First-principles data

DFT-PBEsol gives ZrTi$_2$O$_6$ (space group Cm) (remark: without LO-TO splitting) a maximum zone-center phonon frequency (no LO-TO splitting) of 791 cm-1.
DFT-PBEsol gives Ag$_2$LiAsSe$_4$ (space group I-4) (remark: without LO-TO splitting) a maximum zone-center phonon frequency (no LO-TO splitting) of 353 cm-1.
PET-MAD-S 1.6 (machine-learned potential) predicts that CsBrF$_2$ (space group R-3m) (remark: without LO-TO splitting) has a maximum zone-center phonon frequency (no LO-TO splitting) of 456 cm-1.
rVV10 gives BiInSb$_2$S$_6$ (space group R3m) (remark: without LO-TO splitting) a maximum zone-center phonon frequency (no LO-TO splitting) of 267 cm-1.
SevenNet-0+D3(BJ) (machine-learned potential) gives C$_5$H$_3$ClN$_2$O$_2$ (space group P1) (at 2 GPa) (remark: without LO-TO splitting) a maximum zone-center phonon frequency (no LO-TO splitting) of 3293 cm-1.
DFT-r2SCAN gives LiH3N3C3O3Cl (space group R3m) (remark: without LO-TO splitting) a maximum zone-center phonon frequency (no LO-TO splitting) of 3214 cm-1.
HISS gives NbVW (space group P-3m1) (+1.8% shear deformation between [0001] and [1-100]) (remark: doubtful: it relaxed to a cell whose proportions differ from the given one's by over 8%; without LO-TO splitting) a maximum zone-center phonon frequency (no LO-TO splitting) of 297 cm-1.
r2SCAN+D3(BJ) predicts that Bi$_3$AsSe$_3$Te$_3$ (space group R3m) (at the lattice parameters of Bi$_3$SbSe$_3$Te$_3$) (remark: without LO-TO splitting) has a maximum zone-center phonon frequency (no LO-TO splitting) of 185 cm-1.
DFT-HSE06 predicts that YHf$_2$N$_3$ (space group P-3m1) (-2% uniaxial deformation along [0001]) (remark: without LO-TO splitting) has a maximum zone-center phonon frequency (no LO-TO splitting) of 542 cm-1.
DFT-PBEsol gives W$_2$IrCo (space group I4/mmm) (remark: without LO-TO splitting) a maximum zone-center phonon frequency (no LO-TO splitting) of 237 cm-1.
DFT-PBEsol predicts that BeCdSi$_2$As$_4$ (space group I-4) (uniaxially strained by -2.25% along [001], zero transverse strain) (remark: without LO-TO splitting) has a maximum zone-center phonon frequency (no LO-TO splitting) of 488 cm-1.
DFT-PBEsol predicts that Al$_2$Y (space group I4/mmm) (remark: without LO-TO splitting) has a maximum zone-center phonon frequency (no LO-TO splitting) of 279 cm-1.